Calculated properties

1. Pnma MoGe2(001) on Fm-3m SrS(100): r²SCAN+rVV10 shortest film–substrate distance 2.53 Å, potential step due to the interface dipole 1.53 eV
2. orthorhombic YSi (010)/cubic Ag3PO4 (110) stack: r²SCAN+rVV10 shortest film–substrate distance 2.20 Å, potential step due to the interface dipole -2.50 eV